Computed values

r2SCAN-D4//ωB97X-D3(BJ) predicts that the gas-phase dissociative electron attachment e⁻ + Mg(OH)(OtBu) → Mg(OtBu) + OH⁻ (remark: not checked against measurements) has a thermodynamic threshold (T = 0 K) of 2.81 eV.

r2SCAN+rVV10 predicts that a freestanding (110)-oriented Hf0.5Zr0.5O2 thin film 3 cation layers thick, cut from the ferroelectric orthorhombic Pca2_1 phase (polar axis along c, alternating Hf and Zr planes, clean surfaces) (remark: not checked against measurements; it may have no barrier to the lower form; only metastable) has a mean M–(μ_2-O) bond distance on the face with the higher vacuum energy level of 2.01 Å, an average net Bader charge of O with 2 cation neighbors at the face with the higher E_vac of -1.27 e, a mean M–(μ_3-O) bond distance on the face with the higher vacuum energy level of 2.18 Å and an average net Bader charge of O with 3 cation neighbors at the face with the higher E_vac of -1.33 e.

r2SCAN-D4//rev-vdW-DF2 predicts that the sublimation 1/2 Ga2(mmp)2Cl4(s) → GaC5Cl2H11O2(g) (molecular crystal, space group P21/c, 2 formula units per primitive cell) (remark: the same calculation in rev-vdW-DF2 missed its lab check on differences between like compounds) has a vibrationless sublimation energy Δ_subE at 0 K of 152.0 kJ/mol and a heat of sublimation at 298 K of 146.1 kJ/mol.

r2SCAN+rVV10 gives MoO2Cl2 adsorbed on a full inhibitor layer of aniline (bound by aniline → C6H6N* + H*; 1.4 per nm²) on dried amorphous SiO2, with strained, exposed Si and 1.4 free OH per nm² (1.45 nm² cell) (remark: not checked against measurements; one patch of a glass that a learned potential made; the slab has a lower form) an E_ads of the molecule (negative = bound) of -0.79 eV.

rev-vdW-DF2 gives the dissociation step cyclo[C(CH3)(SiH)CHCHCHCH]_ads → CpMe_ads + SiH_ads on the PtSi(011) slab terminated by Si (bulk cell axes b < a < c) (remark: this method missed its lab check) an activation barrier relative to the adsorbed reactant of 0.62 eV.

optB88-vdW//rev-vdW-DF2 gives HN(CH3)2 adsorbed on Si-terminated Mo5Si3(110) (remark: the same calculation in rev-vdW-DF2 missed its lab check on binding energies) a harmonic ΔG_ads at 200 °C, 10 Pa of 0.19 eV, a harmonic ΔG_ads at 300 °C, 10 Pa of 0.45 eV and a harmonic ΔG_ads at 400 °C, 10 Pa of 0.71 eV.

DFT (r2SCAN) predicts that a Ga atom (bonded to 4 O; 3.31 Å from the defect) at an O vacancy holding two H (charge +2; as one H on metal and a hydroxyl; the missing O was bonded to 4 Ga; nearest metals Ga at 1.8 Å, Ga at 2.0 Å, Ga at 2.2 Å, Ga at 2.2 Å and Ga at 3.3 Å) in indium gallium oxide (amorphous, 1 In per 2 Ga) (remark: such values missed their lab check; a learned potential made the glass) has a C_Q (e²qQ/h) of ⁷¹Ga of -20.7 MHz and an electric field gradient asymmetry parameter of 0.47.

RPBE on rescaled rev-vdW-DF2 geometries gives Mg-doped Ru(10-10) (one substitutional dopant, site 3.0 Å below the surface) (remark: the same calculation in rev-vdW-DF2 missed its lab check on pure metals) a substitution energy of Mg for Ru relative to bulk Mg and bulk Ru of 0.59 eV and an E_seg (vs. equivalent site 4.6 Å deep, negative when this site is preferred) of -0.01 eV.

DFT (PBEsol) gives AlCo (#221) a DOS_bulk(E_F) of 0.343 states/(eV atom).

ωB97M-V//ωB97X-D3(BJ) predicts that the dissociation of gas-phase PHF2⁺ into PF2⁺ and H (remark: not checked against measurements) has a 0 K dissociation energy of 1.53 eV.

rev-vdW-DF2 predicts that SiH3(NMe2) adsorbed on bare Cu(100) (undissociated, 0.99 molecules/nm²) has a shortest H_ads–Cu_surf bond distance of 1.62 Å.

r2SCAN on r2SCAN+rVV10 geometries predicts that the reaction B-O + H2 → B-H + H-O of one molecule with one B-O bond in borophosphosilicate glass (Si28B6P4O75, B:P:Si = 3:2:14) (single site picked for low TS energy, d(B–O) = 1.37 Å, attacked B coordination 3 O, leaving O coordination 1 B + 1 Si, ∠B–O–Si = 129°) (remark: the same calculation in r2SCAN+rVV10 missed its lab check on reaction energies; the glass is a bond-switching model) has an E(product) − E(empty glass) − E(free molecule) of 0.53 eV.

a collision-limit estimate on ωB97M-V//PBE0-D3(BJ) predicts that the gas-phase reaction NH2Cl → NHCl + H (remark: not checked against measurements) has a log10(k∞,max/s⁻¹) at 200 °C of -25.7, a log10(k∞,max/s⁻¹) at 300 °C of -18.3 and a log10(k∞,max/s⁻¹) at 400 °C of -13.0.

DD-PBE0 gives one N atom replacing one O atom in amorphous In-Ga-Zn oxide (In:Ga:Zn atomic ratio 5:1:6) (Fermi level at E_c, reference states 1/2 N2 and 1/2 O2, first shell of the O site before defect formation: Zn 2.02 Å, In 2.14 Å, Zn 2.24 Å, In 2.36 Å) (remark: a learned potential made the glass; not checked against measurements, and a related check on crystals missed; one site in one model) a defect formation energy, q = +1 of 5.00 eV and a defect formation energy, q = -1 of 3.85 eV.

DFT (r2SCAN) gives an O atom (bonded to 1 In, 2 Ga and 1 Zn; 3.52 Å from the defect) at interstitial H (charge +1; as a hydroxyl; nearest metals Ga at 2.4 Å, Zn at 2.6 Å, In at 2.7 Å, Ga at 2.8 Å and In at 2.9 Å) in amorphous In-Ga-Zn-O (In:Ga:Zn = 2:2:1) (remark: such values missed their lab check; a learned potential made the glass) a ¹⁷O QCC (C_Q) of -2.44 MHz and an electric field gradient asymmetry parameter of 0.76.

PBEsol on r2SCAN geometries gives an extra In atom in silicon-rich hydrogenated amorphous silicon nitride (SiN:H) with 13% H (charge +1, mean over cells) (remark: not checked against measurements; the glass is a bond-switching model; a lower path may be missing) a migration barrier over 10 Å from the lowest-energy site of 2.94 eV.

ωB97M-V/SMD//B3LYP-D4 gives Si–Si backbond cleavage by aqueous OH⁻ at SiF-Si in the H-terminated Si9 dimer cluster model of Si(100) (plus 3 explicit H2O, etchant conc. 1 M, proceeding associatively) (remark: this method missed its lab check) a ΔG_PC relative to isolated reactants (T = 25 °C) of -113.8 kJ/mol.

HSE06-D3//r2SCAN+rVV10 gives AlMe2Cl adsorbed on hydroxylated wurtzite ZnO(0001), with 5.6 bridging OH per nm² (undissociated, 0.92 molecules/nm²) (remark: not checked against measurements; the slab has an unscreened polarization field; counts from the monomer, though the vapour can be largely dimers; at best metastable, as a reacted form is lower in r2SCAN+rVV10; a bond of the surface opens) an adsorption energy, defined as E(adsorbate/surface) − E(surface) − E(free adsorbate) of -3.32 eV.

DFT (r2SCAN) gives the point defect Al_Ta in N6Ta5 (#193) (most favorable crystallographically distinct site) a net Bader charge of aluminum of 2.55 e, a local magnetic moment on Al of 0.0 Bohr magnetons, a trace of the relaxation volume tensor of -4.1 Å^3 and a shortest Al-N interatomic distance of 2.05 Å.

HSE06 on r2SCAN geometries predicts that an In atom (with a share of the trapped electrons; neighbours O at 2.14, 2.17, 2.19, 2.21 and 2.24 Å; nearest metal Ga at 2.74 Å; 4.63 Å from the defect) at interstitial H (charge -1; as a hydroxyl; nearest metals Ga at 2.5 Å, Ga at 2.7 Å, In at 2.8 Å, Ga at 3.2 Å and Zn at 3.2 Å) in a-InGaZnO4 (remark: such values missed their lab check, which had only other elements; a learned potential made the glass; it may ionize in a larger cell; metals trap two of the electrons, and in HSE06 such forms are almost never as stable as charge +1; includes a lasting rearrangement of the glass) has an indium-115 quadrupolar coupling C_Q of 180 MHz and an electric field gradient asymmetry parameter of 0.74.

harmonic transition-state theory on optB88-vdW//rev-vdW-DF2 gives the dissociation of adsorbed SiH2OH into adsorbed SiH2 and OH on the Si-terminated (112) surface of tetragonal WSi2 (remark: the same calculation in rev-vdW-DF2 missed its lab check on barriers) a log10 k_f(200 °C) in s⁻¹ of 12.2, a log10 k_f(300 °C) in s⁻¹ of 12.3, a log10 k_f(400 °C) in s⁻¹ of 12.4 and a 300 °C reverse rate constant per site at unit coverages, log10(k/s⁻¹) of 8.1.

PBE0-D3(BJ)//ωB97X-D3(BJ) predicts that the gas-phase dissociative ionization e⁻ + Nb(SiH3)F4 → Nb(SiH3)F3⁺ + F + 2 e⁻ (remark: not checked against measurements; a ground state's spin is unsure) has a thermodynamic threshold (T = 0 K) of 12.96 eV.

PW6B95-D3(BJ)//ωB97X-D3(BJ) predicts that an intermediate in the gas-phase formation of HfClI3 and AlCl2I from HfI4 and AlCl3 via ligand exchange (singlet, both breaking and forming bonds present) (remark: not checked against measurements) has a H(298 K) − ΣH(free reactants, 298 K) of -105.7 kJ/mol.

HSE06 on r2SCAN+rVV10 geometries gives rock salt ZnO with Mg on 58.3% of the cation sites (stress-free, one quasi-random Mg28Zn20O48 cell) (remark: the same calculation in r2SCAN+rVV10 missed its lab check) a ΔE vs. wurtzite (B4) of 2.4 meV per formula unit.